the gas-phase reaction SnCl3Br → SnCl3 + Br was studied in a collision-limit estimate on CCSD(T)//PBE0-D3(BJ) (remark: not checked against measurements), where its log10 of an upper bound on the high-pressure rate constant in s⁻¹ (200 °C) equals -15.8, its log10 of an upper bound on the high-pressure rate constant in s⁻¹ (300 °C) equals -10.1 and its log10 of an upper bound on the high-pressure rate constant in s⁻¹ (400 °C) equals -6.1.

the sixth intermediate in the aqueous cleavage of the Si-N bond of Si(NHSiH3)F2-NHSiH3 (a cluster model of silicon nitride) by water (helped by H3PO4) (3 further explicit waters, etchant at 1 mol/L, associative path; at this point: adduct) was studied in ωB97M-V/SMD//B3LYP-D4, where its Si-N Wiberg bond order (bond to the leaving group) equals 0.48, its intrinsic atomic orbital charge on the central Si equals 1.93 e, its intrinsic atomic orbital charge on the leaving N equals -0.93 e and its Si-O Wiberg bond order (new bond) equals 0.79.

Within PBE0-D3(BJ)//ωB97X-D3(BJ), the reaction ZnF(g) → Zn(g) + F(g) (remark: not checked against measurements) is found to have a bond dissociation energy at 0 K of 2.90 eV.

Within DFT-r2SCAN, a Zn atom (bonded to 5 O; 3.68 Å from the defect) at interstitial H (charge +1; as a hydroxyl; nearest metals Ga at 2.4 Å, Zn at 2.5 Å, Zn at 2.5 Å, Zn at 2.6 Å and Zn at 2.8 Å) in amorphous GaZnO_x (Ga/Zn = 1/2) (remark: such values missed their lab check; a learned potential made the glass; includes a lasting rearrangement of the glass) is found to have a quadrupole coupling C_Q of ⁶⁷Zn of -19.1 MHz and a field-gradient asymmetry η of 0.41.

an orthorhombic (Pca2_1) Hf0.5Zr0.5O2(001) ferroelectric capacitor with W(110) electrodes at zero bias (8 cation planes thick, ordered alloy, bcc W strained to fit the film, abrupt single-domain model, polarization counted from cubic fluorite, with W in place of all the outermost cations and 1 O added for each outermost cation at its top interface, at the top electrode) was studied in LDA on r²SCAN+rVV10 geometries (remark: the same calculation in r2SCAN+rVV10 missed its lab check; includes any change in the interface's bonding), where its change in the electron barrier on polarization switching (pointing away from the electrode minus toward it) equals 0.84 eV.

The reaction MoCl5 → MoCl4* + Cl* at a full inhibitor layer of CF3COOH (bound by CF3COOH → C2O2F3* + ½ H2; 5.6 per nm²), less one molecule per cell, on bare (100) face of TiN (1.78 nm² surface unit cell, gas-phase pressure of 10 Pa) was studied in transition-state theory on r²SCAN+rVV10 (remark: not checked against measurements; the product can fall back, so it assumes a further step that takes 1 s; with estimated vibrations), where its log10 of the net rate per site in s⁻¹, ignoring competing reactions (250 °C) equals 1.3, its log10 of the net rate per site in s⁻¹, ignoring competing reactions (400 °C) equals -2.3 and its log10 of the net rate per site in s⁻¹, ignoring competing reactions (550 °C) equals -4.6.

a bilayer of α-In2Se3 (fourfold side down) on α-In2Se3 (fourfold side up) sliding from AcBbA BcCaB to AcBbA CaAbC stacking (at -2% biaxial strain, sites lettered from the bottom, anions in capitals) was studied in r²SCAN+rVV10 (remark: not checked against measurements; a layer's own planes slip at some shifts, so it may keep its form only by symmetry), where its lattice constant (fixed at the lone layer's with this strain) equals 3.947 Å, its change in the electrostatic potential step (vacuum above minus below) equals 11.9 mV, its switchable 2D polarization (half the magnitude of the change in the vertical dipole per area) equals 0.053 pC/m, its interlayer binding energy equals 15.30 meV/Å² and its peak interlayer shear stress equals 284 MPa.

Within DFT-PBEsol, the band of the rock of PH2 bonded to Si (one mode per cell) at the reacting site after the step PH3(g) → PH2* + H* (at two bonded surface atoms (bare Si and bare Si)) on otherwise H-covered Si(110) (1.3 nm² cell) (remark: the product may have lower forms) is found to have a harmonic wavenumber of 657 cm-1.

gaseous CF4 (name: carbon tetrafluoride) was studied in binary-encounter-Bethe (BEB) theory on Hartree-Fock orbitals with an ωB97M-V threshold (remark: its ionization threshold is unsure), where its peak total electron-impact ionization cross section equals 5.37 Å².

Within LAK on r²SCAN geometries, a Zn atom (neighbours O at 1.86, 1.90 and 1.97 Å; nearest metal Ga at 2.83 Å; 2.01 Å from the defect) at an O vacancy (charge +1; the missing O was bonded to 1 In, 1 Ga and 1 Zn; nearest metals Ga at 1.7 Å, Zn at 2.0 Å, In at 2.1 Å, In at 3.3 Å and Zn at 3.4 Å) in amorphous In-Ga-Zn-O (In:Ga:Zn = 2:1:2) (remark: a learned potential made the glass; the structure isn't a minimum in HSE06; this form is never the stable one in HSE06) is found to have a net s spin on the atom (in its PAW sphere) of 0.003 electrons, a net p spin on the atom (in its PAW sphere) of 0.027 electrons and a net d spin on the atom (in its PAW sphere) of 0.023 electrons.

Within RPBE//rev-vdW-DF2, CH3NH2(ads) → CH2NH2(ads) + H(ads) on Al-terminated RuAl(100) (remark: the program warned about an electronic state) is found to have an activation barrier from the adsorbed reactant of 1.62 eV.

An O atom (neighbours Ga at 1.86 Å (which has 4 O), In at 2.13 Å (5 O), In at 2.24 Å (5 O), In at 2.25 Å (5 O); 2.49 Å from the defect) at an O vacancy holding two H (charge 0; as two H on metals; the missing O was bonded to 2 In and 1 Ga; nearest metals Ga at 1.7 Å, In at 2.0 Å, In at 2.4 Å, Ga at 3.3 Å and Zn at 3.8 Å) in reduced-density amorphous InGaZnO4 (ρ = 4.75 g cm⁻³) was studied in HSE06 on r²SCAN geometries (remark: such values missed their lab check; a learned potential made the glass), where its quadrupole coupling C_Q of ¹⁷O equals 2.41 MHz and its field-gradient asymmetry η equals 0.55.

the gas-phase dissociative ionization e⁻ + MoOCl(OEt) → MoOCl + OEt⁺ (rearranged) + 2 e⁻ was studied in PBE0-D3(BJ)//ωB97X-D3(BJ) (remark: not checked against measurements), where its thermochemical threshold energy at 0 K equals 10.37 eV.

Within transition-state theory on optB88-vdW//r²SCAN+rVV10, the reaction HfCpCl3 → C5H4Cl3Hf* + H* (by C-H scission; HfCpCl3 = trichloro(cyclopentadienyl)hafnium) at a full inhibitor layer of acetic acid (bound by AcOH → C2H3O2* + ½ H2; 7.6 per nm²), less one molecule per cell, on clean ruthenium (0001) surface (1.57 nm² surface unit cell, gas-phase pressure of 10 Pa) (remark: not checked against measurements; with estimated vibrations) is found to have a log10 of the rate constant of the reaction from the adsorbed state in s⁻¹ (250 °C) of -4.2.

CH3CH2CH3 adsorbed on the Ni/Si termination of NiSi(111) was studied in RPBE//rev-vdW-DF2 (remark: the same calculation in rev-vdW-DF2 missed its lab check), where its adsorption energy (negative if bound) equals 0.18 eV and its formation energy (against CH4(g) and H2(g)) equals 1.78 eV.

the reaction Al(CH3CH(CH2)CH3)2(EtCp)* → Al(CH3CH(CH2)CH3)2* + (EtCp)* on Al/Co-terminated CoAl(110) was studied in optB88-vdW//rev-vdW-DF2 (remark: this method puts whole depositions too far uphill; the program warned about an electronic state), where its reaction energy (each species adsorbed separately) equals -0.31 eV.